Calculated properties

* gaseous Ta(allyl)Cl4⁻, doublet, anion of: (allyl)tetrachlorotantalum: ωB97X-D3(BJ) lowest Hirshfeld spin population on a single Cl atom 0.02, highest chlorine atomic spin population (Hirshfeld) 0.06
* amorphous HfO$_{2}$ with 6.7 OH/nm², methanethiol adsorbed, 1.19 nm² surface unit cell: optB88-vdW//r2SCAN+rVV10 (remark: not checked against measurements; one patch of a glass that a learned potential made) energy change on adsorption of the intact molecule (negative if bound) -0.88 eV
* the gas-phase dissociative electron attachment e⁻ + Co(allyl)(CO)3 → Co(CO)3⁻ + allyl: r2SCAN-D4//ωB97X-D3(BJ) (remark: not checked against measurements; the double hybrid and the other functionals disagree) thermochemical onset at 0 K 0.28 eV
* OH⁻ attack on Ge(OH)$_{3}$-F in water leading to Ge–F cleavage, explicit solvation by 3 further H2O, 1 mol dm⁻³ etchant, by an associative mechanism: LC-ωPBE-D3(BJ)/SMD//B3LYP-D4 (remark: this method missed its lab check; the change with temperature is unreliable) log10 of the reaction rate per bond in 1/s from the Eyring equation at 80 °C with 1 M etchant 8.8
* methylated a-SiO$_{2}$ representing SiOCH, with surface densities of 2.8 nm⁻² for Si-CH$_{3}$ and 1.4 nm⁻² for OH, reaction OH* + AcOH → OAc* + H2O (AcOH = acetic acid), 1.45 nm² surface unit cell: r2SCAN+rVV10 (remark: one patch of a glass that a learned potential made; the slab may have a lower form) newly formed Si-O bond length in the product 1.66 angstrom
* the reaction N2* → 2 N* on Si-terminated TaSi2(10-12): optB88-vdW//rev-vdW-DF2 (remark: the same calculation in rev-vdW-DF2 missed its lab check) activation energy from the adsorbed reactant 0.94 eV, transition-state energy relative to the gas-phase reactant 0.55 eV
* clean Cu(111) surface, surface Cu atom (bonded to 9 Cu, and to Mo of the adsorbate; 0.1 Å above the adsorbate-free surface's top heavy atom) beside the adsorbed product of the step MoO2Cl* → MoO2* + Cl* (earlier: MoO2Cl2 dissociates at its bond to Cl), coverage = 1.14/nm2: RPBE ΔSCF on r2SCAN+rVV10 geometries (remark: its lab check passed, but had no case like this; the product may have lower forms) E$_{B}$(Cu 2p3/2) (E$_{F}$ = 0, calibrated to one experimental line) 932.51 eV, ΔBE(Cu 2p3/2) vs. the substrate peak -0.30 eV
* gaseous GeH2(OMe2), name: (dimethyl ether)dihydridogermanium: CCSD(T)//ωB97X-D3(BJ) (remark: not checked against measurements) IE_v 8.14 eV, AIE 7.36 eV, AEA (anion consists of loosely bound fragments) 0.59 eV, anion vertical detachment energy (anion consists of loosely bound fragments) 1.28 eV
* gas-phase reaction Al(CH3)3 + cyclo[CH2SiH2CH2SiH2] → Al(CH2SiH2CH2SiH2CH3)(CH3)2, second reactant: a molecular model of a carbosilane ring of two Si; surface modeled: a low-k organosilicate: ωB97X-D3(BJ) (remark: the new group bends back onto the metal, which a surface may not allow) aluminum–carbon distance across the broken bond in the product 4.60 angstrom, Mayer bond order of the broken Al-C bond in the product 0.00, length of the newly formed Al–C bond in the product 1.97 angstrom, Al-C Mayer BO (bond formed, product) 0.94, length of the newly formed Si–C bond in the product 1.86 angstrom, Si-C Mayer BO (bond formed, product) 1.15
* reaction of the F⁻ anion with GeH(SiH$_{3}$)F–SiH$_{3}$ (model compound for SiGe) that cleaves the Ge–Si linkage in water, explicit solvation by 3 further H2O, 1 mol dm⁻³ etchant, by an associative mechanism: ωB97M-V/SMD//B3LYP-D4 (remark: this method missed its lab check) reactant complex (RC) electronic energy relative to infinitely separated reactants -36.3 kJ mol⁻¹, electronic energy of the Ge–F bond-forming first transition state with respect to the separated reactants -32.7 kJ mol⁻¹, ΔE$_{el}$ (separated reactants → INT1 adduct) -54.2 kJ mol⁻¹, electronic energy of the bond-cleaved second intermediate (new substituent at the center) measured from the reactants at infinite separation 71.9 kJ mol⁻¹, E$_{elec}$(TS3, H transfer) − ΣE_elec(isolated reactants) 87.3 kJ mol⁻¹, product complex (PC) electronic energy relative to infinitely separated reactants -64.5 kJ mol⁻¹
* non-crystalline InGaZnO$_{4}$, O atom (bonded to 1 In, 1 Ga and 2 Zn; 2.50 Å from the defect) at an O vacancy (charge +2; the missing O was bonded to 1 In, 2 Ga and 1 Zn; nearest metals In at 2.3 Å, Zn at 2.3 Å, Ga at 2.4 Å, Ga at 2.7 Å and Ga at 2.9 Å): DFT (r2SCAN) (remark: not checked against measurements; a learned potential made the glass; includes a lasting rearrangement of the glass; without the cell's charged background, about 0.2 eV higher per unit of positive charge; with the core hole its sign may differ) initial-state O 1s core-level binding energy shift relative to the O average in the defect-free film 0.49 eV, initial-state oxygen 1s core-electron binding energy minus that of the same atom without the defect 0.48 eV
* [Mn(C$_{6}$H$_{5}$N$_{3}$)(H$_{2}$O)$_{5}$]²⁺ complex in water, octahedral, sextet, ligand bound by 1 ring N, protonated at ring N; ligand, in any protonation state: benzotriazole: B3LYP-D4/C-PCM with 12 explicit outer waters average Mn–N(ring) bond length 2.258 angstrom, mean Mn–O(water) bond distance 2.237 angstrom, n$_{HB}$ donated to outer-shell waters 11, number of H-bonds accepted from outer-shell waters 5
* wurtzite Al$_{0.67}$Sc$_{0.33}$N doped with 16.7% Ga on the cation sites, unstressed, disorder represented by a single Al$_{24}$Sc$_{16}$Ga$_{8}$N$_{48}$ quasirandom cell: DFT (r2SCAN) low-frequency dielectric constant for E ⊥ c, clamped cell 9.78, static dielectric tensor component ε$_{33}$ at fixed strain 13.03
* Ta(NH$_{2}$)Cl$_{4}$(ads) → Ta(NH$_{2}$)Cl$_{3}$(ads) + Cl(ads) on ε-TaN(10$\bar{1}$1) (N termination): harmonic transition-state theory on RPBE//rev-vdW-DF2 (remark: a bond is so stretched that an adsorbate may be little more than its pieces) log10 of the forward rate constant in s⁻¹ at 200 °C 11.8, log10 of the forward rate constant in s⁻¹ at 300 °C 12.0, log10 of the forward rate constant in s⁻¹ at 400 °C 12.1
* gaseous CuCp(py), name: (cyclopentadienyl)(pyridine)copper: binary-encounter-Bethe (BEB) theory on Hartree-Fock orbitals with an ωB97M-V threshold (remark: not checked against measurements; its ionization threshold is unsure; Hartree-Fock's electronic state may differ from DFT's) peak value of the total electron ionisation cross-section Q$_{ion}$ 25.9 Å², E(σ$_{max}$) for electron-impact ionization 82 eV
* gaseous TaO2Br, name: bromodioxotantalum: ωB97X-D3(BJ) ω_1 (harmonic, 6 modes in ascending order) 129 1/cm, ω_2 (harmonic, 6 modes in ascending order) 155 1/cm, ω_3 (harmonic, 6 modes in ascending order) 266 1/cm, ω_4 (harmonic, 6 modes in ascending order) 353 1/cm, ω_5 (harmonic, 6 modes in ascending order) 969 1/cm, ω_6 (harmonic, 6 modes in ascending order) 1033 1/cm